Q: What does r2SCAN meta-GGA give for GaAl2RhO6 [R-3]?
A: The formation enthalpy is -2.36 eV per atom.

Q: What does DFT (PBE) give for Ru2CsS2 [I4/mmm, tetragonal]?
A: The atomic volume is 22.0 Å3/atom.

Q: What does r2SCAN meta-GGA give for thallium magnesium fluoride fluoroperovskite(210)?
A: The specific surface energy is 0.58 J/m2.

Task: estimate the r2SCAN meta-GGA result for NiDy2BaO5 [Immm, orthorhombic] (remark: 4f moments left out).
Answer: maximum magnetic moment on an individual atom 1.53 μ_B, net magnetization 0.00 T and energetic preference for ferromagnetism over the lowest-lying alternative ordering -88 meV per magnetic atom

Q: What does r2SCAN+rVV10 give for BiMgAsTe4 [C2/m]?
A: The magnetic moment is 0.00 μB/atom.

Q: What does r2SCAN meta-GGA give for Al3Ca4Si3 [P-3m1, trigonal]?
A: The atomic volume is 25.0 Å3/atom.

Task: estimate the VASP (PBEsol with hybrid band edges) result for CuAlS2:Zn (N_Zn = 10^18.5 cm⁻³, T_growth = 950 °C, anion share = 1, Cu share = 0.75).
Answer: decimal logarithm of the solubility in atoms per cubic centimetre 21.06 and chemical potential excess over saturation -0.742 eV

Task: estimate the r2SCAN meta-GGA result for O_i in Ac2GdLaO6 [Pm, monoclinic].
Answer: O–host binding energy for a single guest atom 0.15 eV, volume occupied by a single inserted O atom 18.2 Å³ and Δμ_tot of the cell upon incorporation of a single O atom 0.00 μ_B

Task: estimate the DFT (PBEsol) result for the Cu/Ni3/Co1/Ni1/Re1/Zn1 stack under +2% strain.
Answer: magnet + cap strain energy 2.02 J/m2

Q: What does HSE06 hybrid DFT give for Ir3Zr2HfSb3 [Imm2, orthorhombic]?
A: The computed minimum direct energy gap is 2.25 eV.

Task: estimate the DD-r2SCANH with spin-orbit coupling result for BiLiO2 [Ibam, orthorhombic].
Answer: offset of the lowest direct gap above the band gap computed with DD-r²SCANH 0.01 eV

Task: estimate the DFT (PBE) result for ScSeS [Immm, orthorhombic].
Answer: atomic volume 20.3 Å3/atom